Simulation summary

Task: estimate the HISS result for the (100) facet of CsGaSe2 [No. 15] (10.5 Å slab).
Answer: electron affinity (EA) 2.32 eV

Task: estimate the r2SCAN+rVV10 result for the (11-20) facet of ordered CaCuAs0.5Sb0.5 [No. 187] (6.4 Å slab).
Answer: electron affinity (EA) 3.74 eV

Task: estimate the GAM result for a sheet of SnPt2O6.
Answer: electron affinity (EA) 5.24 eV

Task: estimate the HSE12s result for the (010) facet of alumina (Al2O3) [No. 14] (6.0 Å slab).
Answer: electron affinity (EA) 3.15 eV
Measurements on Al2O3 (phase not stated) find an electron affinity of 1 eV.

Q: What does GGA-PBEsol give for the (10-10) surface of CdSn3Se4 [R-3m] (4.8 Å film) (remark: doubtful: the cells may differ in a second way, such as a distortion that only some of them made, so their differences needn't come from the stated change)?
A: The electron affinity (EA) is 4.05 eV.

Q: What does rSCAN give for the (11-20) facet of Pb4SnS4Te [No. 160] (8.5 Å slab) (remark: doubtful: the cells may differ in a second way, such as a distortion that only some of them made, so their differences needn't come from the stated change)?
A: The electron affinity (EA) is 3.28 eV.

Task: estimate the r²SCAN result for the (110) facet of iron tetranitride (FeN4) [No. 2] (3.6 Å slab).
Answer: electron affinity (EA) 4.83 eV

Task: estimate the HSE result for the (100) facet of Cd4AsSe2I [No. 121] (9.3 Å slab).
Answer: electron affinity (EA) 3.60 eV

Q: What does optB88-vdW give for a freestanding sheet of MgTeMoO6 [No. 18] (thickness of 2 layers)?
A: The electron affinity (EA) is 5.06 eV.

Q: What does GGA-PBEsol give for the (101) surface of BaBe2N2 [I4/mcm] (7.0 Å film)?
A: The electron affinity (EA) is 1.93 eV.

Task: estimate the HISS result for the (110) facet of K3NbO2S2 [No. 42] (17.2 Å slab).
Answer: electron affinity (EA) 2.11 eV

Q: What does rVV10 give for a freestanding sheet of Nb2Mo3S7Se3 [No. 8] (1 ML) (remark: doubtful)?
A: The electron affinity (EA) is 5.87 eV.

Task: estimate the HSE result for the (100) facet of orthorhombic perovskite CaVO3 (8.0 Å slab) (remark: doubtful).
Answer: electron affinity (EA) 4.69 eV

Q: What does rev-vdW-DF2 give for a freestanding sheet of WMo2S6 [No. 8] (thickness of 4 layers) (remark: doubtful)?
A: The electron affinity (EA) is 4.64 eV.

Task: estimate the GGA-PBEsol result for the (100) surface of NdB3O6 [C2/c] (7.9 Å film).
Answer: electron affinity (EA) 4.82 eV

Task: estimate the HSE result for the (100) facet of calcium peroxide (CaO2) [No. 33] (10.5 Å slab).
Answer: electron affinity (EA) 1.21 eV